{"compound": "KO3Cl", "system": "slab cut parallel to the (010) plane, thickness ≈ 11 Å", "method": "LDA", "computed E_gap [eV]": 4.72}